Calculated properties

r2SCAN+rVV10 gives GaS (space group R3̄m, #166) a maximum phonon wavenumber of 379 cm^-1, an average phonon wavenumber of 222 cm^-1, a Debye characteristic temperature from the first moment of the phonon spectrum of 426 K, a maximum phonon gap of 53 cm^-1, a ZPE of 41.3 meV atom⁻¹ and a constant-volume specific heat (Cv, 298 K) of 0.438 J g⁻¹ K⁻¹. Experiment gives GaS (hexagonal, P63/mmc) a Debye temperature of 215 K.